Relaxed structures from a DFT study of Zn on Hf's site near the interface of amorphous HfO2 on amorphous InGaZnO4

They can include metastable forms and reference structures, such as a clean host or a free molecule. Learned potentials proposed many of the starting structures, and made any amorphous part.

A periodic cell (Ga20Hf39In20O160Zn21, net moment 2 μB), relaxed in r2SCAN:
260
Lattice="11 0 0 0 11 0 0 0 26.3517" pbc="T T T"
O 7.975 1.108 0.038
O 6.037 8.454 0.169
In 1.726 9.4 0.151
O 4.384 5.784 0.477
O 3.431 8.347 0.65
O 5.556 0.179 0.675
Ga 0.902 4.319 0.672
In 9.62 2.134 0.945
O 10.414 5.614 0.885
Zn 5.214 2.12 0.976
O 0.231 7.999 1.081
O 7.736 9.784 1.546
O 7.209 5.489 1.718
Zn 7.02 7.581 1.657
In 4.826 9.587 1.813
In 1.932 1.055 1.897
O 1.868 5.354 1.946
In 9.76 9.563 1.883
O 0.775 10.311 1.853
Zn 7.243 0.612 2.034
O 0.754 2.832 1.955
O 3.689 2.183 2.21
Ga 9.028 5.528 2.247
In 3.65 6.646 2.238
O 8.838 7.473 2.334
O 6.635 2.461 2.362
Ga 0.666 6.765 2.412
O 9.252 3.683 2.648
O 9.258 0.89 2.689
O 5.375 7.791 2.813
O 3.228 10.475 2.841
Zn 2.986 3.814 2.889
Zn 6.215 4.246 2.887
O 1.992 7.823 3.112
O 5.872 10.863 3.418
O 4.538 4.912 3.473
O 10.505 5.943 3.634
Ga 1.623 9.622 3.57
Zn 4.275 0.964 3.724
Zn 8.145 2.454 3.824
In 0.131 3.854 3.783
O 10.393 9.309 3.949
O 1.25 0.643 4.098
O 7.698 6.002 4.547
In 9.17 7.613 4.531
In 10.219 0.406 4.61
O 2.022 4.018 4.572
In 5.819 7.203 4.774
Ga 6.87 10.39 4.855
O 3.694 6.832 4.953
O 7.333 8.663 4.997
O 6.808 3.27 5.053
O 10.235 2.656 5.205
O 8.198 0.683 5.253
O 3.765 1.756 5.401
O 2.093 9.447 5.426
In 3.673 4.815 5.558
Ga 7.291 4.818 5.896
In 2.046 0.641 6.088
Zn 5.457 2.175 6.074
Ga 3.019 8.026 6.128
O 5.993 0.096 6.339
O 5.662 5.61 6.326
O 9.944 7.532 6.489
O 10.989 10.758 6.509
O 4.781 8.475 6.719
Zn 0.412 8.819 6.776
Ga 10.653 3.075 6.95
Ga 7.754 0.989 7.096
O 0.093 4.788 7.441
O 8.354 4.908 7.406
O 1.845 7.458 7.41
Ga 4.892 10.15 7.477
O 1.018 1.943 7.611
O 3.295 4.509 7.582
Ga 9.777 6.114 7.599
O 6.477 2.255 7.72
Zn 5.566 6.964 7.738
O 3.153 10.729 7.708
O 9.21 2.183 7.771
Zn 1.761 5.632 8.095
O 8.47 10.609 8.088
In 10.415 0.41 8.449
O 7.207 7.275 8.697
O 0.599 9.548 8.847
In 7.811 3.474 8.931
O 5.751 10.415 9.059
Zn 2.03 2.287 9.173
Ga 4.209 4.536 9.267
O 4.518 6.444 9.268
O 10.261 6.693 9.341
In 7.567 9.197 9.267
Ga 2.382 10.004 9.254
Zn 5.51 1.399 9.447
O 3.941 2.68 9.559
O 6.103 4.477 10.018
O 3.644 8.905 9.999
O 2.402 5.402 10.114
Ga 10.9 8.351 10.085
O 2.158 0.473 10.289
O 7.186 1.963 10.287
O 10.104 0.939 10.418
Ga 3.154 7.145 10.545
O 9.036 3.975 10.585
In 6.332 6.595 10.562
O 9.273 9.045 10.617
Ga 9.635 5.702 10.784
O 1.343 2.762 10.953
O 1.394 7.906 11.083
O 6.488 8.773 11.099
Ga 4.921 9.848 11.098
O 5.064 0.676 11.316
In 8.321 0.647 11.366
Zn 0.656 0.603 11.569
In 3.39 1.839 11.58
Ga 1.702 4.418 11.642
O 8.182 6.433 11.626
Zn 6.752 3.328 11.709
O 0.001 5.226 11.913
O 4.542 6.747 11.887
O 3.487 3.917 12.152
In 9.867 3.229 12.442
In 8.569 8.441 12.558
O 0.275 9.945 12.569
O 4.219 9.415 12.774
O 7.927 2.163 12.894
Ga 4.46 5.225 12.889
Ga 1.047 8.32 12.968
O 8.079 10.5 13.033
O 6.182 4.523 13.145
O 10.766 1.548 13.194
O 2.629 1.002 13.321
O 10.38 7.481 13.371
O 2.002 6.68 13.452
Zn 5.499 8.239 13.47
O 1.159 3.907 13.589
Zn 7.754 5.784 13.709
O 7.199 7.614 13.843
O 9.378 4.595 13.984
Zn 10.252 10.714 13.951
Hf 0.21 5.716 14.134
Zn 3.272 10.311 14.15
Hf 1.415 2.111 14.459
Hf 7.419 0.97 14.627
O 4.249 5.509 14.719
O 1.838 8.847 14.737
O 5.646 2.255 15.057
Hf 2.975 7.119 15.268
O 4.691 8.21 15.309
Hf 5.662 4.231 15.396
O 8.964 10.886 15.399
O 0.657 0.313 15.522
O 8.42 2.355 15.731
O 7.333 5.2 15.674
O 6.083 10.828 15.716
O 2.868 2.617 15.83
O 1.631 5.64 15.838
O 0.079 2.797 15.921
O 10.183 6.011 15.916
O 3.345 10.729 16.05
Hf 9.174 4.266 16.197
Hf 4.503 1.267 16.506
Hf 9.997 1.16 16.589
Hf 1.276 9.719 16.698
Hf 5.819 9.038 16.758
O 7.492 8.04 16.915
O 2.382 7.841 17.129
O 10.783 8.25 17.13
O 5.365 4.276 17.331
Hf 1.74 3.348 17.46
Hf 0.581 6.402 17.457
O 10.856 4.327 17.658
O 10.438 10.589 17.829
O 5.065 7.4 17.897
O 5.831 1.472 18.023
O 8.281 4.611 17.966
Hf 6.718 6.1 18.142
Hf 9.011 8.746 18.125
O 3.448 2.283 18.246
O 9.302 1.975 18.314
O 2.219 10.239 18.33
O 5.07 9.915 18.507
O 7.919 10.389 18.55
O 1.005 1.94 18.598
O 2.085 5.133 18.556
Hf 3.511 8.487 18.983
Hf 5.182 3.216 19.146
O 8.087 7.173 19.192
Hf 9.785 3.784 19.312
O 10.553 6.104 19.328
Hf 9.613 0.41 19.647
Hf 6.263 0.253 19.715
Hf 2.527 0.829 19.654
O 5.811 5.286 19.697
O 1.624 7.745 19.651
O 9.939 8.902 19.971
O 6.799 2.487 20.164
O 4.522 1.27 20.335
Hf 1.359 5.742 20.381
O 0.46 0.15 20.591
O 8.602 4.769 20.571
O 4.211 7.565 20.632
O 2.945 9.9 20.59
O 0.405 4.006 20.701
O 9.633 2.198 20.782
O 4.114 3.832 20.781
O 8.038 0.143 20.916
Hf 9.227 6.693 20.913
Hf 0.775 9.1 20.986
O 2.238 1.965 21.34
O 5.888 9.936 21.45
Hf 4.66 5.7 21.585
O 0.138 7.02 21.743
Hf 7.519 3.48 21.751
Hf 0.355 2.212 21.859
O 7.833 7.812 21.85
O 2.525 5.918 21.998
Hf 4.128 9.127 22.244
Hf 4.101 2.35 22.311
O 6.497 5.152 22.3
Hf 7.827 9.762 22.398
O 2.026 8.684 22.565
O 9.947 9.548 22.568
O 4.184 0.233 22.704
O 6.135 2.364 22.901
O 8.948 5.664 22.885
O 5.059 7.341 23.024
O 4.138 4.274 23.249
O 8.665 2.871 23.302
O 0.496 0.789 23.423
O 0.372 3.378 23.495
Hf 7.217 6.715 23.549
Hf 1.513 6.965 23.454
O 8.322 0.072 24.035
O 3.092 1.942 24.069
O 7.102 8.763 24.123
Hf 9.69 4.397 24.326
O 3.908 9.245 24.398
Hf 10.289 10.403 24.359
O 0.088 6.012 24.594
Zn 3.901 0.205 24.749
Hf 7.214 2.094 24.688
O 2.955 6.395 24.722
O 0.572 8.648 24.839
O 5.887 0.385 24.919
O 5.848 5.903 24.891
Hf 1.196 1.989 24.973
Hf 4.018 4.49 25.219
O 8.446 6.409 25.284
Hf 4.573 7.549 25.3
O 8.188 3.701 25.589
O 5.542 3.141 25.722
Hf 7.266 10.038 25.823
O 10.803 0.737 25.915
O 10.736 3.317 25.912
O 2.294 3.657 25.939
Hf 10.151 7.282 25.852
O 9.265 9.227 25.856
O 2.41 0.43 26.143
Zn 6.913 5.011 26.244

A periodic cell (Ga20Hf39In20O160Zn21), relaxed in r2SCAN:
260
Lattice="11 0 0 0 11 0 0 0 26.3517" pbc="T T T"
O 7.957 1.112 0.078
In 1.756 9.378 0.144
O 6.027 8.475 0.179
O 4.4 5.68 0.45
O 5.469 0.311 0.493
O 3.438 8.289 0.65
Ga 0.85 4.353 0.719
O 10.385 5.617 0.872
In 9.653 2.12 0.955
Zn 5.21 2.291 1.052
O 0.24 7.986 1.1
O 7.735 9.803 1.533
Zn 6.992 7.518 1.648
O 7.193 5.46 1.735
In 1.915 1.068 1.847
In 4.853 9.553 1.752
O 0.79 10.302 1.845
In 9.77 9.543 1.888
Zn 7.309 0.655 2.027
O 0.722 2.833 1.974
O 1.838 5.365 2.006
O 3.662 2.2 2.208
Ga 9.022 5.534 2.225
In 3.664 6.598 2.183
O 8.809 7.473 2.321
O 6.625 2.461 2.406
Ga 0.684 6.808 2.473
O 9.284 0.884 2.689
O 9.245 3.696 2.664
O 3.268 10.493 2.748
O 5.361 7.765 2.804
Zn 2.962 3.816 2.922
Zn 6.261 4.258 3.015
O 2.034 7.849 3.12
O 5.872 10.862 3.308
O 4.529 4.893 3.498
Ga 1.695 9.65 3.544
O 10.488 5.967 3.641
Zn 4.273 0.962 3.693
In 0.117 3.877 3.797
Zn 8.194 2.46 3.872
O 10.353 9.297 3.949
O 1.274 0.627 4.075
In 9.132 7.616 4.53
In 10.236 0.382 4.601
O 1.999 4.001 4.606
O 7.662 6.01 4.557
In 5.783 7.209 4.78
Ga 6.853 10.404 4.784
O 6.805 3.302 5.039
O 3.673 6.82 4.969
O 7.297 8.677 4.96
O 8.19 0.687 5.215
O 10.219 2.643 5.195
O 3.771 1.756 5.368
O 2.148 9.479 5.398
In 3.656 4.813 5.576
Ga 7.276 4.837 5.923
In 2.056 0.642 6.078
Zn 5.456 2.18 6.055
Ga 3.007 8.032 6.122
O 5.973 0.099 6.271
O 5.643 5.609 6.345
O 9.916 7.532 6.488
O 0.003 10.744 6.496
O 4.777 8.472 6.709
Zn 0.389 8.81 6.786
Ga 10.649 3.071 6.942
Ga 7.752 0.972 7.07
O 0.086 4.787 7.427
O 8.354 4.899 7.413
O 1.82 7.463 7.39
Ga 4.896 10.156 7.443
O 1.017 1.939 7.596
O 3.274 4.506 7.595
Ga 9.77 6.114 7.603
O 6.482 2.24 7.694
Zn 5.558 6.975 7.747
O 3.161 10.737 7.701
O 9.207 2.17 7.755
O 8.479 10.586 8.042
Zn 1.747 5.639 8.105
In 10.414 0.403 8.437
O 7.21 7.271 8.688
O 0.6 9.546 8.841
In 7.811 3.457 8.929
O 5.77 10.422 9.011
Zn 2.028 2.291 9.161
Ga 2.387 10.007 9.246
Ga 4.205 4.535 9.273
O 4.514 6.443 9.27
O 10.272 6.689 9.339
In 7.567 9.198 9.253
Zn 5.505 1.389 9.434
O 3.942 2.675 9.547
O 6.105 4.473 10.008
O 3.647 8.906 9.989
O 2.397 5.407 10.113
Ga 10.902 8.353 10.088
O 2.147 0.474 10.277
O 7.18 1.952 10.279
O 10.098 0.932 10.404
O 9.033 3.97 10.581
In 6.338 6.592 10.558
Ga 3.157 7.146 10.552
O 9.27 9.045 10.605
Ga 9.636 5.697 10.781
O 1.346 2.765 10.94
O 1.4 7.911 11.08
O 6.483 8.774 11.078
Ga 4.915 9.837 11.104
O 5.052 0.663 11.291
In 8.322 0.643 11.366
Zn 0.65 0.6 11.562
In 3.386 1.836 11.57
Ga 1.704 4.416 11.643
O 8.187 6.436 11.618
Zn 6.76 3.329 11.703
O 0.001 5.22 11.909
O 4.548 6.744 11.886
O 3.497 3.917 12.135
In 9.87 3.227 12.444
In 8.582 8.442 12.557
O 0.264 9.937 12.556
O 4.219 9.407 12.774
O 7.933 2.161 12.886
Ga 4.468 5.22 12.889
Ga 1.053 8.319 12.968
O 8.063 10.494 13.026
O 6.191 4.522 13.138
O 10.774 1.543 13.184
O 2.632 0.998 13.312
O 2.008 6.674 13.441
O 10.386 7.477 13.366
Zn 5.506 8.236 13.471
O 1.166 3.902 13.583
Zn 7.758 5.781 13.716
O 7.208 7.612 13.836
O 9.383 4.593 13.982
Zn 10.276 10.712 13.959
Hf 0.217 5.713 14.131
Zn 3.28 10.311 14.153
Hf 1.426 2.107 14.462
Hf 7.423 0.962 14.625
O 4.255 5.501 14.716
O 1.846 8.845 14.726
O 5.654 2.246 15.055
Hf 2.984 7.119 15.26
O 4.701 8.205 15.302
Hf 5.667 4.222 15.402
O 8.973 10.879 15.39
O 0.665 0.307 15.515
O 8.427 2.348 15.728
O 7.339 5.193 15.678
O 6.093 10.816 15.708
O 2.877 2.612 15.827
O 1.638 5.64 15.826
O 0.084 2.787 15.92
O 10.191 6.007 15.912
O 3.348 10.726 16.05
Hf 9.187 4.258 16.197
Hf 4.521 1.256 16.514
Hf 10.001 1.15 16.588
Hf 1.294 9.719 16.706
Hf 5.84 9.021 16.752
O 7.519 8.035 16.915
O 2.397 7.839 17.118
O 10.798 8.245 17.13
O 5.372 4.252 17.33
Hf 0.595 6.4 17.45
Hf 1.757 3.343 17.464
O 10.872 4.326 17.651
O 10.46 10.586 17.824
O 5.089 7.376 17.876
O 5.849 1.453 18.023
O 8.3 4.596 17.965
Hf 6.737 6.083 18.14
Hf 9.03 8.738 18.134
O 3.46 2.267 18.242
O 9.316 1.963 18.318
O 2.228 10.246 18.336
O 2.104 5.129 18.547
O 5.089 9.893 18.492
O 1.014 1.96 18.624
O 7.943 10.381 18.557
Hf 3.55 8.466 18.987
Hf 5.2 3.188 19.157
O 8.104 7.161 19.198
Hf 9.81 3.767 19.308
O 10.57 6.101 19.325
O 1.638 7.742 19.632
Hf 6.283 0.223 19.732
Hf 9.638 0.397 19.656
Hf 2.547 0.829 19.662
O 5.835 5.263 19.688
O 9.96 8.922 19.974
O 6.809 2.457 20.193
O 4.535 1.237 20.332
Hf 1.381 5.744 20.369
O 0.488 0.152 20.598
O 8.618 4.736 20.569
O 4.223 7.536 20.607
O 2.966 9.896 20.585
O 0.424 4.011 20.702
O 9.655 2.193 20.791
O 4.151 3.791 20.786
O 8.072 0.151 20.927
Hf 9.244 6.664 20.912
Hf 0.814 9.099 20.961
O 2.256 1.966 21.36
O 5.955 9.878 21.397
Hf 4.689 5.688 21.573
O 0.154 7.027 21.738
Hf 7.54 3.453 21.764
Hf 0.376 2.226 21.862
O 7.885 7.805 21.865
O 2.537 5.91 21.988
Hf 4.111 2.285 22.348
O 6.536 5.138 22.282
Hf 4.145 9.236 22.267
Hf 7.823 9.754 22.383
O 2.034 8.69 22.552
O 9.935 9.598 22.591
O 4.088 0.222 22.787
O 8.969 5.639 22.865
O 6.156 2.312 22.966
O 5.089 7.345 23.022
O 4.204 4.308 23.189
O 8.68 2.856 23.337
O 0.537 0.812 23.441
Hf 1.542 6.968 23.425
O 0.362 3.403 23.499
Hf 7.229 6.697 23.542
O 8.246 0.081 24.087
O 7.119 8.755 24.138
O 3.116 2.245 24.192
Hf 9.672 4.431 24.344
O 3.868 9.168 24.429
Hf 10.324 10.432 24.355
O 0.117 6.024 24.585
Zn 3.735 0.195 24.674
Hf 7.247 2.109 24.723
O 2.956 6.323 24.707
O 0.583 8.681 24.84
O 5.884 5.892 24.879
Hf 1.189 2.081 24.973
Hf 3.932 4.37 25.129
O 8.493 6.428 25.248
Hf 4.568 7.475 25.259
O 5.695 0.315 25.372
O 8.143 3.733 25.581
O 5.551 3.148 25.735
Hf 10.183 7.277 25.841
Hf 7.362 9.966 25.82
O 10.78 0.779 25.92
O 10.699 3.347 25.922
O 9.307 9.233 25.867
O 2.222 3.699 26.028
O 2.377 0.429 26.108
Zn 6.746 4.923 26.3

A periodic cell (Ga20Hf39In20O160Zn21, charge +2), relaxed in r2SCAN:
260
Lattice="11 0 0 0 11 0 0 0 26.3517" pbc="T T T"
O 7.99 1.118 0.074
O 6.044 8.492 0.196
In 1.733 9.36 0.19
O 5.503 0.316 0.482
O 4.384 5.821 0.476
Ga 0.95 4.299 0.655
O 3.465 8.359 0.662
O 10.424 5.576 0.869
In 9.696 2.13 0.972
Zn 5.268 2.302 1.068
O 0.254 7.969 1.095
O 7.741 9.805 1.559
Zn 7.032 7.55 1.705
O 7.239 5.473 1.754
In 4.879 9.582 1.803
In 1.951 1.046 1.904
O 0.773 2.82 1.938
O 1.892 5.339 1.933
In 9.783 9.552 1.929
O 0.8 10.292 1.865
Zn 7.361 0.671 2.063
O 3.709 2.184 2.208
Ga 9.067 5.519 2.255
In 3.687 6.625 2.295
O 8.866 7.479 2.318
O 6.688 2.475 2.4
Ga 0.707 6.752 2.429
O 9.345 0.831 2.664
O 9.282 3.661 2.659
O 5.403 7.794 2.831
O 3.274 10.476 2.802
Zn 3.01 3.8 2.919
Zn 6.3 4.263 3.027
O 2.028 7.822 3.105
O 5.895 10.89 3.313
O 4.558 4.894 3.477
O 10.52 5.934 3.624
Ga 1.667 9.62 3.572
Zn 4.285 0.959 3.729
In 0.16 3.846 3.787
Zn 8.225 2.487 3.926
O 10.425 9.29 3.97
O 1.286 0.645 4.089
In 9.187 7.612 4.546
In 10.255 0.386 4.622
O 2.036 4.03 4.579
O 7.703 6.025 4.564
In 5.833 7.253 4.819
Ga 6.879 10.424 4.791
O 3.707 6.835 4.928
O 7.36 8.706 4.94
O 6.805 3.332 5.039
O 8.206 0.721 5.206
O 10.228 2.653 5.194
O 3.777 1.771 5.383
O 2.147 9.466 5.407
In 3.689 4.829 5.572
Ga 7.296 4.857 5.933
In 2.069 0.644 6.095
Zn 5.458 2.199 6.076
Ga 3.031 8.025 6.111
O 5.992 0.108 6.272
O 5.664 5.64 6.34
O 9.95 7.529 6.499
O 0.019 10.746 6.506
O 4.807 8.475 6.685
Zn 0.422 8.808 6.802
Ga 10.657 3.073 6.951
Ga 7.76 0.982 7.079
O 0.104 4.786 7.43
O 8.367 4.906 7.426
O 1.86 7.452 7.387
Ga 4.915 10.158 7.441
O 1.025 1.942 7.602
O 3.307 4.509 7.586
Ga 9.791 6.111 7.613
O 6.49 2.251 7.699
O 3.176 10.725 7.7
O 9.215 2.174 7.76
Zn 5.557 6.981 7.765
O 8.487 10.587 8.036
Zn 1.769 5.629 8.099
In 10.42 0.401 8.445
O 7.21 7.278 8.701
O 0.614 9.54 8.844
In 7.816 3.462 8.935
O 5.778 10.423 9.014
Zn 2.027 2.286 9.175
Ga 4.213 4.531 9.279
O 4.515 6.441 9.281
O 10.274 6.688 9.35
In 7.576 9.205 9.258
Ga 2.401 10.006 9.25
Zn 5.503 1.386 9.443
O 3.942 2.675 9.559
O 6.106 4.476 10.028
O 3.655 8.904 10.001
O 2.4 5.399 10.117
Ga 10.908 8.352 10.09
O 2.154 0.471 10.283
O 7.177 1.958 10.282
O 10.094 0.932 10.41
O 9.026 3.975 10.596
In 6.337 6.599 10.564
Ga 3.155 7.144 10.553
O 9.278 9.048 10.612
Ga 9.634 5.702 10.79
O 1.34 2.753 10.959
O 1.399 7.903 11.092
O 6.495 8.784 11.098
Ga 4.916 9.834 11.119
O 5.06 0.658 11.307
In 8.312 0.649 11.364
Zn 0.647 0.598 11.559
In 3.391 1.831 11.578
Ga 1.699 4.412 11.64
O 8.182 6.434 11.635
Zn 6.756 3.342 11.705
O 10.995 5.218 11.924
O 4.548 6.75 11.897
O 3.486 3.912 12.154
In 9.857 3.231 12.447
In 8.563 8.443 12.549
O 0.286 9.949 12.579
O 4.212 9.4 12.79
O 7.914 2.167 12.897
Ga 4.461 5.22 12.884
Ga 1.042 8.317 12.971
O 8.099 10.507 13.04
O 10.75 1.544 13.197
O 6.191 4.532 13.164
O 2.635 1.003 13.33
O 10.376 7.478 13.377
O 1.996 6.679 13.467
Zn 5.495 8.221 13.475
O 1.152 3.905 13.598
Zn 7.766 5.8 13.713
O 7.203 7.626 13.857
Zn 10.221 10.706 13.936
O 9.368 4.593 14.003
Hf 0.207 5.713 14.134
Zn 3.255 10.306 14.147
Hf 1.396 2.102 14.443
Hf 7.415 0.979 14.625
O 4.249 5.509 14.718
O 1.835 8.84 14.756
O 5.639 2.268 15.047
Hf 2.975 7.107 15.272
O 4.694 8.204 15.329
Hf 5.676 4.245 15.377
O 8.949 10.882 15.41
O 0.645 0.303 15.531
O 8.416 2.358 15.742
O 7.335 5.228 15.715
O 6.067 10.841 15.72
O 2.857 2.607 15.822
O 0.08 2.788 15.938
O 1.636 5.624 15.855
O 10.189 6.005 15.933
O 3.332 10.73 16.059
Hf 9.171 4.266 16.205
Hf 4.478 1.284 16.47
Hf 9.99 1.145 16.59
Hf 5.826 9.048 16.745
Hf 1.279 9.713 16.688
O 7.481 8.008 16.915
O 2.388 7.828 17.143
O 10.788 8.241 17.139
O 5.359 4.327 17.323
Hf 1.731 3.341 17.445
Hf 0.584 6.39 17.459
O 10.845 4.313 17.681
O 10.438 10.578 17.843
O 5.069 7.436 17.923
O 5.868 1.543 17.972
O 8.276 4.592 17.994
Hf 6.724 6.105 18.098
Hf 9.01 8.731 18.104
O 3.464 2.292 18.227
O 9.296 1.943 18.337
O 2.222 10.204 18.348
O 5.071 9.954 18.521
O 7.908 10.383 18.49
O 1.028 1.926 18.605
O 2.083 5.114 18.569
Hf 3.513 8.485 18.967
Hf 5.176 3.268 19.119
O 8.094 7.161 19.188
Hf 9.765 3.751 19.317
O 10.552 6.097 19.351
Hf 6.258 0.347 19.574
Hf 9.595 0.363 19.648
Hf 2.539 0.827 19.621
O 5.797 5.303 19.69
O 1.648 7.717 19.663
O 9.93 8.917 19.973
O 6.787 2.505 20.162
O 4.532 1.274 20.301
Hf 1.342 5.7 20.382
O 0.446 0.136 20.594
O 8.618 4.747 20.616
O 4.242 7.577 20.646
O 2.928 9.889 20.627
O 0.408 3.95 20.695
O 9.601 2.143 20.811
O 4.114 3.82 20.785
O 7.952 0.034 20.881
Hf 9.209 6.689 20.91
Hf 0.79 9.08 20.941
O 2.276 1.896 21.349
Hf 4.678 5.677 21.564
O 0.123 7.011 21.746
O 5.704 10.221 21.69
Hf 0.372 2.151 21.827
Hf 7.527 3.448 21.768
O 7.79 7.838 21.845
O 2.534 5.918 21.991
Hf 4.154 2.321 22.284
O 6.498 5.124 22.309
Hf 4.009 8.986 22.272
Hf 7.915 9.77 22.462
O 1.977 8.662 22.576
O 9.918 9.556 22.609
O 4.741 10.955 22.583
O 8.944 5.679 22.927
O 6.16 2.312 22.956
O 5.062 7.318 23.034
O 4.141 4.205 23.246
O 8.675 2.84 23.324
O 0.516 0.744 23.418
O 0.401 3.329 23.468
Hf 1.493 6.922 23.455
Hf 7.217 6.708 23.557
O 3.131 1.735 23.948
O 8.293 0.066 24.11
O 7.12 8.757 24.15
Hf 9.741 4.348 24.302
O 3.828 9.201 24.4
Hf 10.344 10.391 24.405
O 0.091 5.98 24.602
O 2.964 6.377 24.708
Zn 3.802 0.101 24.754
Hf 7.245 2.126 24.753
Hf 1.251 1.955 24.947
O 5.854 5.896 24.905
O 0.578 8.632 24.852
Hf 4.056 4.499 25.214
O 8.414 6.472 25.333
Hf 4.564 7.53 25.343
O 5.729 0.314 25.358
O 8.212 3.725 25.578
O 5.567 3.139 25.72
O 10.815 0.744 25.901
O 10.78 3.301 25.89
O 2.346 3.615 25.9
Hf 10.164 7.24 25.883
O 9.317 9.219 25.899
Hf 7.385 9.972 25.861
O 2.387 0.413 26.156
Zn 6.99 5.083 26.259
